DFT results

HSE run on Sr2MoAlO6 (space group Fm-3m), neutral Al on the Mo site (AlMo), 40 atoms/cell finished: near-Fermi-level density of states (DOS, window half-width ≈ 0.4 eV) = 0.106 states/eV per atom, spin polarization around the Fermi energy = 84.76 %, total magnetic moment per cell = 1 μ_B, maximum site-projected spin moment = 0.230 μ_B
r²SCAN run on Mo6IrCu (space group Pm-3), Li dopant on a Cu site (LiCu), 1 out of 4 finished: near-Fermi-level density of states (DOS, window half-width ≈ 0.4 eV) = 0.957 states/eV per atom
r2SCAN+SOC run on rock-salt indium monotelluride, Pb dopant on an In site (PbIn), 1 out of 16 finished: near-Fermi-level density of states (DOS, window half-width ≈ 0.4 eV) = 0.429 states/eV per atom
WC run on ScRh2Sn (space group P4/mmm) finished: near-Fermi-level density of states (DOS, window half-width ≈ 0.4 eV) = 0.577 states/eV per atom